We ran TPSS on a neutral native antimony interstitial (Sbᵢ) in Sn₃Sb₄ [P4̄3m] (28 atoms per supercell) and found that its theoretical E_gap (HOMO-LUMO) is 0.000 eV. When Ir8Pt [I4/mmm] is calculated with HSE03, the theoretical bandgap is 0.0 eV.